DFT results

Formula  System  Method  Remark  Result
Cl on the Ir site at the coincidence interface between IrAl(110) and Ta-terminated TaN(0001) in the WC structure  one solute per 1.14 nm² of interface, lattice-matched at 9:16 surface cells with a 5.9° twist, mismatch strain of -0.4% and -4.2% taken up by TaN  RPBE  the same calculation in r2SCAN missed its lab check; an idealized interface, with no sites tried inside the TaN; the conductor would break within itself first  Rice-Wang change in the work of separation per solute atom (negative if embrittling) (solute on the TaN fracture surface) -4.11 eV
bixbyite diindium trioxide  vacant In site, charge 0, spin 1/2, on the In site with 6 O at a mean 2.19 Å, about C2 symmetry, nucleus: In with 5 O at 2.05 to 2.21 Å, 3.16 Å from the atom with the most spin, mean of 2 alike  r2SCAN on HSE06 geometries  the isotropic part lacks core polarization  isotropic ¹¹⁵In hyperfine coupling a -8.71 MHz; axial ¹¹⁵In hyperfine coupling b (A∥ = a + 2b) 0.32 MHz
otherwise H-saturated Si(110)  reaction CH3* + H* → CH4(g) (recombinative desorption) at two bonded surface atoms (Si-CH3 and Ge-H), 1.25 nm² surface cell  rev-vdW-DF2//r2SCAN+rVV10  not checked against measurements  reaction energy (to the separated products) 1.24 eV; reaction energy (to the adsorbed products, before desorption) 1.09 eV; desorption energy of the gaseous product 0.15 eV
surface reaction CCHCH(O)CHCCC_ads → CCHCH(O)CHCC_ads + C_ads over Ru(10-11)  -  RPBE//rev-vdW-DF2  -  activation barrier from the adsorbed reactant 1.38 eV